| Crystal | Symmetry | Case | Method | E_vac − EF [eV] |
|---|---|---|---|---|
| LaPd2B2C | I4/mmm, No. 139 | (112) surface plane | r²SCAN | 3.64 |